Simulation summary

Within Stillinger-Weber (force field), ZnHgCd₃Te₅ (space group Cm) is found to have an arithmetic mean of the Voigt and Reuss shear moduli of 18.83 GPa, a Young's modulus (Voigt–Reuss–Hill average) of 49.52 GPa, a polycrystalline Poisson's ratio ν (Hill average) of 0.315, a longitudinal sound velocity v_l (polycrystalline) of 3.325 km s⁻¹, a S-wave velocity of the polycrystalline material of 1.729 km s⁻¹ and a Debye characteristic temperature from elastic data of 180.1 K.